Simulation summary

orthorhombic Co3FeGe (Cmcm) by SevenNet-l3i5 (machine-learned potential) => volume 12 Å³/atom
hexagonal Au2MgY (P63/mmc) by PET-MAD-S 1.6 (machine-learned potential) => volume 21 Å³/atom
InGaTeS (Ima2) by B3PW91 => volume 28 Å³/atom
InB3N3P (Amm2) by r2SCAN+D3(BJ) => volume 19 Å³/atom